{"compound": "Ru(0001), with a quarter layer of O in hcp hollows (2×2)", "system": "Ru atom (in O2Ru; bonded to 2 O, and to 2 Ru of the surface) of reacted RuO4 (split into O2Ru (on Ru) and 2 × O (on Ru)), coverage 0.99 per nm²", "method": "r²SCAN ΔSCF on r²SCAN+rVV10 geometries", "remark": "its lab check passed, but had no case like this; other products may be lower; less sure for a transition metal in a compound", "Ru 3d5/2 binding energy (referenced to the Fermi level, calibrated to one measured line) [eV]": 281.24, "ΔBE(Ru 3d5/2) vs. the substrate peak [eV]": 1.25, "initial-state contribution to the Ru 3d5/2 core-level shift relative to the substrate peak [eV]": 1.10, "relaxation contribution to the Ru 3d5/2 chemical shift with respect to the substrate peak [eV]": 0.15}